According to r2SCAN, an ordered alloy formed by replacing 1 out of every 16 Ge atoms with Bi in Ge (germanium) [Fd-3m] (neutral Ge15Bi cell of symmetry F-43m, in tension along [111], other stresses relaxed) has a spacing of the Ge-Ge neighbours stretched most by the load at 11.2% strain in tension of 2.770 Å and a spacing of the Ge-Ge neighbours stretched most by the load at 11.9% strain in tension of 2.789 Å.